{"formula": "D022 Al3Ta", "case": "(100)-oriented surface, 9.7 Å thick layer", "xc": "rSCAN", "remark": "doubtful: it includes the strain energy of another functional's geometry", "surface formation energy [J m⁻²]": 2.1}
{"formula": "GaInN2", "sg": "P3m1", "case": "(11-20)-oriented surface, 6.7 Å thick layer", "xc": "PBEsol", "surface formation energy [J m⁻²]": 1.4}
{"formula": "FeSr2H6", "sg": "Fm-3m", "case": "(111)-oriented surface, 12.9 Å thick layer", "xc": "PBE", "remark": "doubtful", "surface formation energy [J m⁻²]": 0.5}
{"formula": "TaNbC2", "sg": "P-6m2", "case": "(11-20) surface, 5.5 Å film", "xc": "PBEsol", "surface formation energy [J m⁻²]": 2.3}
{"formula": "HgTe", "sg": "I-4m2", "case": "(100)-oriented surface, 5.9 Å thick layer", "xc": "PET-OMat-S (machine-learned potential)", "surface formation energy [J m⁻²]": 0.1}
{"formula": "MoWN2", "sg": "P63/mmc", "case": "(11-20)-oriented surface, 5.6 Å thick layer", "xc": "PBE", "remark": "doubtful: it includes the strain energy of another functional's geometry", "surface formation energy [J m⁻²]": 2.3}
{"formula": "GeSiO4", "sg": "P21", "case": "(100)-oriented surface, 4.4 Å thick layer", "xc": "PBE", "surface formation energy [J m⁻²]": 0.4}
{"formula": "cubic BiNa3", "case": "(110)-oriented surface, 8.1 Å thick layer", "xc": "rev-vdW-DF2", "remark": "doubtful: it includes the strain energy of another functional's geometry", "surface formation energy [J m⁻²]": 0.4}